Computed values

Y5Ir4Pd (No. 123), neutral Ir-site vacancy (VIr) (site 1 of 2), 40-atom host supercell / r2SCAN meta-GGA / mean outward relaxation of the nearest neighbours around the defect: -0.001 angstrom / displacement d_max of the most displaced host atom: 0.047 angstrom
Ca3Cu2Zn2Sb4 (P-3m1), neutral Cu vacancy, 44-atom cell / r2SCAN meta-GGA / mean outward relaxation of the nearest neighbours around the defect: -0.045 angstrom / displacement d_max of the most displaced host atom: 0.072 angstrom
FeAl2B2 (P4/mbm), neutral B-on-Fe antisite, 40-atom cell / DFT (PBEsol) / mean outward relaxation of the nearest neighbours around the defect: 0.027 angstrom / displacement d_max of the most displaced host atom: 0.149 angstrom
Ag2CuPO4 (No. 1), neutral Cu-site vacancy (VCu), 32-atom host supercell / r2SCAN meta-GGA / mean outward relaxation of the nearest neighbours around the defect: 0.110 angstrom / displacement d_max of the most displaced host atom: 0.305 angstrom
Au3GaAl2 (No. 11), neutral Al on the Ga site (AlGa), 24-atom host supercell / r2SCAN meta-GGA / mean outward relaxation of the nearest neighbours around the defect: -0.021 angstrom / displacement d_max of the most displaced host atom: 0.042 angstrom
CrCoB (No. 69), neutral Cr-site vacancy (VCr), 36-atom host supercell / DFT (PBEsol) / mean outward relaxation of the nearest neighbours around the defect: -0.034 angstrom / displacement d_max of the most displaced host atom: 0.160 angstrom
Pt7Ag5 (No. 10), neutral Ag on the Pt site (AgPt) (next to 5 Ag and 7 Pt), 24-atom host supercell / r2SCAN meta-GGA / mean outward relaxation of the nearest neighbours around the defect: 0.009 angstrom / displacement d_max of the most displaced host atom: 0.059 angstrom
Zn6S2Se3Te (No. 8), neutral S-site vacancy (VS) (site 1 of 2), 36-atom host supercell / r2SCAN meta-GGA / mean outward relaxation of the nearest neighbours around the defect: -0.191 angstrom / displacement d_max of the most displaced host atom: 0.670 angstrom